- ZrSn2S4Se2 (space group Cm), +2.4% uniaxial strain along [010], other dimensions held: LAK (remark: doubtful) hole effective mass mh* harmonically averaged over directions 0.517 m0
- C3Cl3BrN2S3 (space group P21/m): DFT (LDA) (remark: doubtful) hole effective mass mh* harmonically averaged over directions 3.724 m0
- LiFeBr2I2 (space group C2): DFT-HSE06 (remark: doubtful) hole effective mass mh* harmonically averaged over directions 2.476 m0
- Cs2TeCl4Br2 (space group I4/mmm): SCAN hole effective mass mh* harmonically averaged over directions 1.437 m0
- ordered RbMg0.5Cd0.5F3 (space group Fm-3m): WC (remark: doubtful) hole effective mass mh* harmonically averaged over directions 2.631 m0
- RaAgSF (space group P4/nmm): mBJ hole effective mass mh* harmonically averaged over directions 1.212 m0
- C7H3F2As (space group P21/m): TASK (remark: doubtful) hole effective mass mh* harmonically averaged over directions 3.297 m0
- SrGe2I6 (space group C2/m), +2% (001) biaxial strain, out-of-plane dimension fixed: r2SCAN+rVV10 (remark: doubtful) hole effective mass mh* harmonically averaged over directions 0.921 m0
- Mg3N2 (space group P-3m1), ε_biax = -3% in the (11-20) plane: DFT-r2SCAN hole effective mass mh* harmonically averaged over directions 0.504 m0, strain-induced change in total energy 14.36 meV atom⁻¹, avg. in-plane stress (+ = tension) -6.931 GPa
- Tl2NbO3F (space group I4mm), -1.5% axial strain in the [100] direction: SCAN+rVV10 hole effective mass mh* harmonically averaged over directions 1.672 m0
- Li4NI (space group P4/nmm): r2SCAN+D3(BJ) hole effective mass mh* harmonically averaged over directions 0.988 m0
- Pb2Mg2SSe3 (space group P4mm), at 4.5 GPa: DFT-r2SCAN hole effective mass mh* harmonically averaged over directions 0.330 m0